With RPBE on rescaled r2SCAN geometries, we obtain for the Ru-Ru pair (Ru on Cu's site) in Cu (Fm-3m) (108-site supercell, 2.42 Å apart, on lattice sites 2.53 Å apart, sharing 4 host neighbours) (remark: the same calculation in r2SCAN missed its lab check on indium's pairs in Cu and Ag; the interaction reaches far, so further shells and periodic images may matter) a binding energy (positive for attraction) of 0.298 eV.
Calculations on the Ti-O pair (Ti on Ir's site and O off-centre on a vacant Ir site) in Ir (Fm-3m) (108-site supercell, 4.29 Å apart, on lattice sites 4.72 Å apart, sharing 1 host neighbour, O beside 3 Ir) with DFT (r2SCAN) (remark: this method missed its lab check on indium's pairs in Cu and Ag; may include binding to the vacancy beside O; the interaction reaches far, so further shells and periodic images may matter) yield a binding energy (positive for attraction) of 0.045 eV.
With r2SCAN+rVV10, we obtain for 1H-WSe2 monolayer, free-standing, with two side-by-side Se vacancies in the upper Se plane and one Mn atom (remark: this method missed its lab check) an E_ads at the most favorable site, referenced to the isolated atom, positive for binding of 3.38 eV, an energy at the top of the pass-through barrier, relative to the atom far from the sheet of -0.15 eV, an energy at the most stable site relative to bulk Mn of 0.07 eV, an energy of the penetration transition state referenced to bulk Mn of 3.30 eV, a lowest-energy-site energy with respect to an adatom on the pristine monolayer of -2.87 eV and an energy of the penetration transition state referenced to the adatom on the pristine sheet of 0.36 eV.
With HSE06+rVV10 on r2SCAN+rVV10 geometries, we obtain for one Au atom on free-standing graphene with a four-atom hole (one C and its three neighbours) (remark: the same calculation in r2SCAN+rVV10 missed its lab check) an E_ads at the most favorable site, referenced to the isolated atom, positive for binding of 1.76 eV and a lowest-energy-site energy with respect to an adatom on the pristine monolayer of -1.46 eV.
With r2SCAN+rVV10, we obtain for one Na atom on substrate-free monolayer 1H-MoSe2 with an isolated O_Se point defect in the top Se sublayer (remark: this method missed its lab check) an E_ads at the most favorable site, referenced to the isolated atom, positive for binding of 1.72 eV, an energy at the top of the pass-through barrier, relative to the atom far from the sheet of 3.75 eV, an energy at the most stable site relative to bulk Na of -0.59 eV, an energy of the penetration transition state referenced to bulk Na of 4.88 eV, a lowest-energy-site energy with respect to an adatom on the pristine monolayer of -0.53 eV and an energy of the penetration transition state referenced to the adatom on the pristine sheet of 4.94 eV.
Calculations on 1H-WS2 monolayer, free-standing, with two side-by-side S vacancies in the upper S plane and one Y atom with rev-vdW-DF2 on r2SCAN+rVV10 geometries (remark: the same calculation in r2SCAN+rVV10 missed its lab check) yield an E_ads at the most favorable site, referenced to the isolated atom, positive for binding of 5.31 eV, an energy at the top of the pass-through barrier, relative to the atom far from the sheet of 0.38 eV, a lowest-energy-site energy with respect to an adatom on the pristine monolayer of -3.38 eV and an energy of the penetration transition state referenced to the adatom on the pristine sheet of 2.31 eV.
With r2SCAN+rVV10, we obtain for one Ir atom on free-standing nanoporous graphene with a pore made by removing one carbon hexagon, its 6 rim atoms replaced by O (remark: this method missed its lab check; a lower state that displaces an atom of the sheet isn't counted) an E_ads at the most favorable site, referenced to the isolated atom, positive for binding of 2.15 eV, an energy at the most stable site relative to bulk Ir of 5.43 eV and a lowest-energy-site energy with respect to an adatom on the pristine monolayer of -0.96 eV.
With rev-vdW-DF2 on r2SCAN+rVV10 geometries, we obtain for one Ga atom on free-standing pristine monolayer 1T-PtS2 (remark: the same calculation in r2SCAN+rVV10 missed its lab check) an E_ads at the most favorable site, referenced to the isolated atom, positive for binding of 2.55 eV and an energy at the top of the pass-through barrier, relative to the atom far from the sheet of 0.98 eV.
Calculations on isolated Cr atom on a suspended pristine 1T-HfSe2 monolayer with RPBE on r2SCAN+rVV10 geometries (remark: the same calculation in r2SCAN+rVV10 missed its lab check) yield an E_ads at the most favorable site, referenced to the isolated atom, positive for binding of 1.89 eV.
With HSE06+rVV10 on r2SCAN+rVV10 geometries, we obtain for one Ca atom on free-standing monolayer 1H-MoS2 with a vacancy of one Mo and three of its S neighbours (cut from the upper face) (remark: the same calculation in r2SCAN+rVV10 missed its lab check) an E_ads at the most favorable site, referenced to the isolated atom, positive for binding of 4.22 eV, an energy at the top of the pass-through barrier, relative to the atom far from the sheet of -3.11 eV, a lowest-energy-site energy with respect to an adatom on the pristine monolayer of -2.67 eV and an energy of the penetration transition state referenced to the adatom on the pristine sheet of -1.56 eV.
With RPBE on r2SCAN+rVV10 geometries, we obtain for one W atom on free-standing graphene with a single C vacancy, at 6% biaxial tension (remark: the same calculation in r2SCAN+rVV10 missed its lab check) an E_ads at the most favorable site, referenced to the isolated atom, positive for binding of 9.17 eV, an energy at the top of the pass-through barrier, relative to the atom far from the sheet of -7.31 eV, a lowest-energy-site energy with respect to an adatom on the pristine monolayer of -8.78 eV and an energy of the penetration transition state referenced to the adatom on the pristine sheet of -6.92 eV.
With HSE06+rVV10 on r2SCAN+rVV10 geometries, we obtain for K adatom on free-standing N-doped monovacancy graphene, with the 3 atoms around the C vacancy replaced by N (remark: the same calculation in r2SCAN+rVV10 missed its lab check) an E_ads at the most favorable site, referenced to the isolated atom, positive for binding of 3.47 eV, an energy at the top of the pass-through barrier, relative to the atom far from the sheet of 5.14 eV, a lowest-energy-site energy with respect to an adatom on the pristine monolayer of -2.14 eV and an energy of the penetration transition state referenced to the adatom on the pristine sheet of 6.47 eV.
With RPBE on r2SCAN+rVV10 geometries, we obtain for one indium atom on an unsupported 1T-HfSe2 monolayer with two selenium vacancies, one on each side, at the closest possible distance (remark: the same calculation in r2SCAN+rVV10 missed its lab check; the empty opening is metastable) an E_ads at the most favorable site, referenced to the isolated atom, positive for binding of 1.72 eV and a lowest-energy-site energy with respect to an adatom on the pristine monolayer of -0.02 eV.
Calculations on off-center N_Ni paired with off-center O_Ni in cubic AlNi (No. 221) (CsCl prototype, 108-site cell, N–O distance 2.65 Å vs 4.05 Å between their ideal sites, 2 host neighbors in common, N with 4 Al and 1 Ni neighbors, O with 4 Al and 1 Ni) with PBEsol on rescaled r2SCAN geometries (remark: not checked against measurements; may include binding to the vacancies beside the guests; the interaction reaches far, so further shells and periodic images may matter) yield a binding energy (positive for attraction) of 0.442 eV.
Calculations on isolated Ir atom on a suspended pristine 1T-PtSe2 monolayer with rev-vdW-DF2 on r2SCAN+rVV10 geometries (remark: the same calculation in r2SCAN+rVV10 missed its lab check; may not be converged; a lower state that displaces an atom of the sheet isn't counted) yield an E_ads at the most favorable site, referenced to the isolated atom, positive for binding of 4.79 eV.
Calculations on isolated Cs atom on a suspended pristine 1T-TiS2 monolayer with RPBE on r2SCAN+rVV10 geometries (remark: the same calculation in r2SCAN+rVV10 missed its lab check) yield an E_ads at the most favorable site, referenced to the isolated atom, positive for binding of 3.01 eV and an energy at the top of the pass-through barrier, relative to the atom far from the sheet of 4.31 eV.